DFT results

According to LDA, P substituting for As (5-fold site) in HfZrAs3Se in No. 35 (1 in every 12, with +3% equibiaxial strain parallel to (110) in the ordered crystal's frame) has a density of states N(E) averaged over approximately EF ± 0.4 eV of 0.232 states/eV per atom.

According to r2SCAN+rVV10, Ta8N5 in No. 123 has a density of states N(E) averaged over approximately EF ± 0.4 eV of 0.493 states/eV per atom.

According to SCAN, NbMoPt4Si6 in No. 6 has a density of states N(E) averaged over approximately EF ± 0.4 eV of 0.206 states/eV per atom.

At the GGA-PBE level, neutral antisite Be on the Au sublattice in B20 AuBe (calculated in a cell of 32 atoms) (remark: doubtful: the average over energy may be far from the value at the Fermi level itself, and can even change the other way) shows a density of states N(E) averaged over approximately EF ± 0.4 eV of 0.175 states/eV per atom.

According to PBE+D4, a neutral Ba monovacancy in BaAl4 in No. 139 (calculated in a cell of 25 atoms) has a density of states N(E) averaged over approximately EF ± 0.4 eV of 0.316 states/eV per atom.

At the LDA level, a neutral Cu monovacancy (next to 2 Cu and 6 Ru) in Ru3Cu3Al2 in No. 166 (calculated in a cell of 32 atoms) shows a density of states N(E) averaged over approximately EF ± 0.4 eV of 0.729 states/eV per atom.

According to GGA-PBEsol, MnCoSb6 in No. 12 has a density of states N(E) averaged over approximately EF ± 0.4 eV of 0.467 states/eV per atom, a spin polarization near the Fermi level of -72.08 % and a highest spin moment of any atom of 2.066 μ_B.

At the AM05 level, P substituting for S (next to 3 Ta) in TaWS4 in No. 187 (biaxial ε∥ = +1% on (0001), 25% P) (remark: doubtful: the average over energy may be far from the value at the Fermi level itself, and can even change the other way) shows a density of states N(E) averaged over approximately EF ± 0.4 eV of 0.422 states/eV per atom.

According to r²SCAN, Ga substituting for Ge in A15 Mo3Ge (1-in-8 replacement) has a density of states N(E) averaged over approximately EF ± 0.4 eV of 0.478 states/eV per atom.

According to GGA-PBE, a neutral Si monovacancy in Sn2SiC in No. 160 (calculated in a cell of 28 atoms) has a density of states N(E) averaged over approximately EF ± 0.4 eV of 0.156 states/eV per atom.

At the GGA-PBE level, CsCl-type AlRu shows a density of states N(E) averaged over approximately EF ± 0.4 eV of 0.755 states/eV per atom.

At the LDA level, Nb2CSn MAX phase shows a density of states N(E) averaged over approximately EF ± 0.4 eV of 0.485 states/eV per atom.